First-principles data

[r²SCAN] interstitial H2O (molecular or as 2 OH) in low-density amorphous InGaZnO4 (ρ = 5.24 g/cm³), at a site beside a void where it rests at charge 0 as two hydroxyls, with O bonded to Zn at 2.11 Å, In at 2.19 Å, Zn at 2.23 Å, and O bonded to Zn at 1.95 Å, Zn at 1.95 Å (remark: a learned potential made the glass; not checked against measurements, and a related check on crystals missed; one site in one model): E_2OH − E_molecule = -0.12 eV
[PBEsol ΔSCF on r2SCAN+rVV10 geometries] am-SiO2 with a surface concentration of 4.1 Si-CH3 moieties per nm², C atom (in C5H8O2; bonded to O and 3 C; C-O 1.40 Å, C-C 1.50 to 1.52 Å) of reacted acetylacetone (enol) (turned into C6H11O2 (with CH3 from the slab, on Si)), areal coverage of 0.69 per square nanometer (remark: not checked against measurements; one small patch, and a learned potential made the glass; other products may be lower): ΔBE(C 1s) vs. C bound to O and 2 C in Hacac(g), with bonds of 1.25, 1.43 and 1.50 Å to heavy atoms = -1.73 eV
[rev-vdW-DF2//r2SCAN+rVV10] Si(100)-(2×1), with one F on each dimer atom, etch step (*Si)2SiF2 + H2O(g) → (*Si)SiF2(OH) + *SiH (H2O breaking the Si-Si back bond; once the site has reacted with 1 F2), 1.18 nm² cell (remark: not checked against measurements): reactant adsorption energy (negative if bound) = -0.48 eV, reaction energy from separated reactants to product = -0.92 eV, product energy relative to the separated reactants at the best site found = -0.95 eV
[r2SCAN+rVV10] bare Ru(0001), reaction Ru(C6H6)(chd) → Ru(chd)* + C6H6* (Ru(C6H6)(chd) = (benzene)(1,3-cyclohexadiene)ruthenium) at a full inhibitor layer of bis(dimethylamino)dimethylsilane (bound by SiMe2(NMe2)2 → SiC6H17N2* + ½ H2; 1.9 per nm²), 1.57 nm² cell (remark: not checked against measurements; a higher saddle may lie on the way; an unconfirmed saddle; the inhibitors move aside, over an unknown barrier): ETS − E(separated reactants) = 0.29 eV, reaction barrier from the adsorbed state = 1.07 eV, transition-state energy difference between the inhibited and uninhibited surfaces (inhibited − uninhibited, each at its best site) = 3.39 eV